Simulation summary

When a (110)-oriented surface of monoclinic platinum silicide (Pt3Si) in C2/m (t_film = 4.5 Å) is calculated with HSE06 hybrid DFT, the work function is 5.4 eV.
We ran r2SCAN+SOC on a (100)-oriented surface of tetragonal V-Mo compound V3Mo4 in I4/mmm (t_film = 7.6 Å) and found that its theoretical band gap is 0.0 eV.